DFT results

Compound	Case	Method	Remark	EB(W 4f7/2) (EF = 0, calibrated to one experimental line) [eV]	W 4f7/2 CLS relative to the substrate component [eV]
(110) surface of tungsten with a 2×1 superstructure of oxygen in threefold hollows at half-monolayer coverage	surface W atom (bonded to 2 O and 10 W, and to O and Ru of the adsorbate; 1.0 Å below the adsorbate-free surface's top heavy atom; W-O 2.07 to 2.08 Å, W-W 2.66 to 3.57 Å, W-adsorbate O 2.15 Å, W-adsorbate Ru 2.54 Å) beside reacted RuO4 (split into O2Ru (on W) and 2 × O (on W)), coverage 0.88 per nm²	PBEsol ΔSCF on r2SCAN+rVV10 geometries	its lab check passed, but had no case like this; other products may be lower	31.74	0.35